wurtzite-structure ZnO with 8.33% of its cation sites occupied by Cd, (0001) film, -1% epitaxial strain, one Zn44Cd4O48 SQS supercell / r2SCAN+rVV10 (remark: this method missed its lab check) / ε∞,⊥: 4.58 / high-frequency dielectric constant parallel to the c axis: 4.69